| crystal | system | method | remark | result |
|---|---|---|---|---|
| a-HfO2 (6.7 OH/nm²) | reaction Mo(cht)(CO)3 → Mo(cht)(CO)2* + CO (Mo(cht)(CO)3 = tricarbonyl(cycloheptatriene)molybdenum), 1.19 nm² cell | r²SCAN+rVV10 | this method missed its lab check on barriers; one patch of a glass that a learned potential made; the saddle may be that of another motion | barrier height measured from the adsorbed state 1.61 eV; transition-state energy relative to the separated reactants 0.39 eV |
| bare TiN(100) | reaction [C5H8N]* + Ru(tmm)(CO)3 → [C5H8N]Ru(tmm)(CO)2* + CO (Ru(tmm)(CO)3 = tricarbonyl(trimethylenemethane)ruthenium) at a full inhibitor layer of pentanenitrile (bound by BuCN → C5H8N* + ½ H2; 2.8 per nm²), 1.78 nm² cell | optB88-vdW//r²SCAN+rVV10 | not checked against measurements; its electronic state is in doubt | barrier height measured from the adsorbed state 1.80 eV |
| (101) face of α-cristobalite (SiO2) bearing 4.9 NH2 groups per square nanometer | reaction Mo(CO)6 → Mo(CO)5* + CO, 1.63 nm² cell | ωB97M-V//r²SCAN+rVV10 | r2SCAN+rVV10 missed its lab check on barriers; the slab has a lower form; the surface is metastable, as it has a lower form | barrier height measured from the adsorbed state 1.13 eV; transition-state energy relative to the separated reactants 0.60 eV |
| Si(100)-(2×1), with one NH2 and one H on each dimer, and every NH2 on the same side of the row | reaction Si-H* + MoOCl4 → Si-MoOCl3* + HCl, 1.18 nm² cell | rev-vdW-DF2//r²SCAN+rVV10 | r2SCAN+rVV10 missed its lab check on barriers; an electron probably moves on adsorption | barrier height measured from the adsorbed state 1.03 eV |
| clean Ru(10-10) | reaction Hf(NMe2)4 → Hf(NMe2)3* + NMe2* (Hf(NMe2)4 = tetrakis(dimethylamido)hafnium) at a full inhibitor layer of (dimethylamino)trimethylsilane (bound by SiMe3(NMe2) → SiC5H14N* + ½ H2; 2.2 per nm²), 0.92 nm² cell | r²SCAN+rVV10 | not checked against measurements; an unconfirmed saddle; crowded by its periodic images; its electronic state is in doubt; r2SCAN+rVV10's magnetism here may be an artefact; the inhibitors move aside, over an unknown barrier | barrier height measured from the adsorbed state 2.24 eV |
| amorphous Al2O3 with 7.2 OH per nm² | reaction O-[C3H9Si]* + MoO2(acac)2 → O-MoO(acac)2(O[C3H9Si])* (MoO2(acac)2 = bis(acetylacetonato)dioxomolybdenum) at a full inhibitor layer of (dimethylamino)trimethylsilane (bound by SiMe3(NMe2) + H* → SiC3H9* + C2H7N; 2.7 per nm²), less one molecule per cell,, 1.11 nm² cell | r²SCAN+rVV10 | not checked against measurements; an unconfirmed saddle; crowded by its periodic images; one patch of a glass that a learned potential made; the slab has a lower form | barrier height measured from the adsorbed state 2.53 eV |
| a-Si3N4 with 4.3 NH2/nm² and 4.3 NH/nm² | reaction C11H19O2* + H2O → Hthd + OH* at a full inhibitor layer of 2,2,6,6-tetramethyl-3,5-heptanedione (enol) (bound by Hthd + NH2* → C11H19O2* + NH3; 1.7 per nm²), 1.16 nm² cell | rev-vdW-DF2//r²SCAN+rVV10 | r2SCAN+rVV10 missed its lab check on layers' densities and losses; crowded by its periodic images; its edge-sharing tetrahedra may be unusually reactive; one patch of a glass that a learned potential made; the slab has a lower form | barrier height measured from the adsorbed state 0.84 eV |